r2SCAN meta-GGA run on cubic Ge in Fd-3m, in compression along [111], other stresses relaxed finished: transverse strain (along [1-10], at 0.8% compressive strain) = 0.1 %, transverse strain (along [1-10], at 2% compressive strain) = 0.3 %, transverse strain (along [1-10], at 4% compressive strain) = 0.7 %, transverse strain (along [1-10], at 6% compressive strain) = 1.1 %, transverse strain (along [1-10], at 8% compressive strain) = 1.6 %, transverse strain (along [1-10], at 10% compressive strain) = 2.3 %
r2SCAN meta-GGA run on amorphous InGaZnO4 (cooled at 3 K/ps), O atom (bonded to 3 In and 1 Zn at 1.91 to 2.23 Å), defect-free, quenched sample 8 (remark: such values missed their lab check; a learned potential made the glass) finished: quadrupole coupling C_Q of ¹⁷O = 1.25 MHz, field-gradient asymmetry η = 0.49
DD-PBE0 run on a-InGaZnO (In:Ga:Zn = 5:1:6) with one O atom replaced by N, at an O site originally bonded to Zn at 2.02 Å, In at 2.14 Å, Zn at 2.24 Å, In at 2.36 Å, Fermi level at the conduction band minimum, against ½N2 and ½O2 (remark: a learned potential made the glass; not checked against measurements, and a related check on crystals missed; a single hole may be bound too weakly; one site in one model) finished: formation energy (charge 0) = 4.68 eV
r2SCAN on HSE06 geometries run on quartz (SiO2) in P3_221, substitutional Au impurity at the Si site (Au_{Si}), charge 0, spin 1/2, about C1 symmetry, nucleus: O with 1 Si at 1.61 Å and 1 Au at 1.92 Å, part of the defect, 2.64 Å from the atom with the most spin finished: quadrupole coupling eQVzz/h of ¹⁷O = -8.24 MHz, net spin on the atom (in its Voronoi cell) = 0.010 electrons
r2SCAN meta-GGA run on corundum (Al2O3), substitutional Mn impurity at the Al site (Mn_{Al}), in its lowest form at each charge (remark: not checked against measurements) finished: relaxation volume (charge +1, Fermi level at the valence band top) = 1.5 Å³, relaxation volume (charge +1, Fermi level at the conduction band bottom) = 9.5 Å³
HSE06 (partly with r2SCAN force constants) + T-matrix run on β-Si3N4, V_N, 6h N site, charge +1 (remark: not checked against measurements; the defect's scattering is probably a little low; a weak resonance can come from the cell's size; this method makes the pure crystal's conductivity far too high; a lower structure may have been missed; this charge state may not be the stable one) finished: resonant phonon-scattering frequency = 3.2 THz
ωB97X-D3(BJ) run on the product complex of the gas-phase ligand exchange WO2Cl2 + AlI3 → WO2ClI + AlClI2, singlet finished: Al-Cl distance (bond that the reaction forms) = 2.20 Å, Al-Cl Mayer bond order (bond that the reaction forms) = 0.81
B2GP-PLYP-D3(BJ)//ωB97X-D3(BJ) run on gas-phase dissociative ionization e⁻ + AlBr3(NHMe2) → AlBr3⁺ + HNMe2 + 2 e⁻ (remark: not checked against measurements) finished: thermochemical threshold energy at 0 K = 12.27 eV
HSE06 on r2SCAN geometries run on amorphous indium gallium zinc oxide with an atomic ratio of In:Ga:Zn = 2:1:1, Zn atom (neighbours O at 1.89, 2.11, 2.15 and 2.15 Å; H at 1.85 Å; nearest metal Ga at 2.89 Å; 1.85 Å from the defect) at an O vacancy holding two H (charge +2; as one H on metal and a hydroxyl; the missing O was bonded to 2 In and 2 Zn; nearest metals Zn at 1.9 Å, In at 2.2 Å, In at 2.2 Å, Zn at 2.6 Å and Zn at 3.5 Å) (remark: such values missed their lab check; a learned potential made the glass; the sign means little, as η is near 1) finished: quadrupole coupling C_Q of ⁶⁷Zn = -24.9 MHz, field-gradient asymmetry η = 0.99
RPBE//rev-vdW-DF2 run on cyclic adsorbate cyclo[CH(O)CH2CH2CHCHCH] on a Mo(110) slab (remark: the same calculation in rev-vdW-DF2 missed its lab check) finished: formation energy (against H2O(g), CH4(g) and H2(g)) = 6.17 eV
r2SCAN ΔSCF run on 4H-SiC, substitutional P impurity at the Si site neighboring a substitutional F impurity at the C site (P_{Si}–F_{C}), 4H polytype, charge +2, on the C site with 4 Si at 1.89 Å and the Si site with 4 C at 1.89 to 1.90 Å, atom: F with 2 Si at 1.83 to 1.84 Å, part of the defect (remark: such values missed their lab check, which had only other elements) finished: core-level F 1s binding-energy shift (relative to F on C's site at charge +1) = 0.34 eV, initial-state part of the F 1s shift (relative to F on C's site at charge +1) = 0.47 eV, final-state (screening) part of the F 1s shift (relative to F on C's site at charge +1) = -0.13 eV
rev-vdW-DF2 run on a bilayer of MoSSe (Se-Mo-S from the bottom) on MoSSe (S-Mo-Se from the bottom) sliding from AbA BaB to AbA CbC stacking, sites lettered from the bottom, anions in capitals (remark: not checked against measurements) finished: lattice constant (fixed at the lone layer's) = 3.228 Å
HISS run on N on O's site in amorphous In-Ga-Zn oxide (In:Ga:Zn = 4:2:3), at an O site originally bonded to Ga at 1.83 Å, Zn at 2.03 Å, In at 2.18 Å, Fermi level at the conduction band minimum, against ½N2 and ½O2 (remark: a learned potential made the glass; not checked against measurements, and a related check on crystals missed; one site in one model) finished: formation energy (charge +1) = 5.62 eV, formation energy (charge -1) = 4.09 eV
HSE06 hybrid DFT run on ferroelectric LiTaO3 in R3c, Ti on Li's site (remark: less sure for a partly filled d or f shell; the host's gap is unsure; this method missed its lab check) finished: transition level above valence band (+3/+2) = 3.71 eV, transition level below conduction band (+3/+2) = 1.78 eV, transition level above valence band (+2/+1) = 4.74 eV, transition level below conduction band (+2/+1) = 0.75 eV
harmonic transition-state theory on RPBE//rev-vdW-DF2 run on reaction CH3CH(CH3)NC(CH3)(O)NCH(CH3)CH3* → iPr-amd* + O* on Cu(111), iPr-amd: N,N'-diisopropylacetamidinate finished: log10 of the forward rate constant in s⁻¹ (200 °C) = 11.2, log10 of the forward rate constant in s⁻¹ (300 °C) = 11.4, log10 of the forward rate constant in s⁻¹ (400 °C) = 11.6, log10 of the backward rate constant in s⁻¹ (300 °C, per site at unit coverages) = -3.4
LAK run on D019 MoIr3 (remark: not checked against measurements) finished: product ρλ of resistivity and mean free path (constant mean free path, along a) = 9.75 ×10⁻¹⁶ Ω m², product ρλ of resistivity and mean free path (constant mean free path, along c) = 8.57 ×10⁻¹⁶ Ω m², product ρλ of resistivity and mean free path (constant mean free path, averaged over directions) = 9.32 ×10⁻¹⁶ Ω m²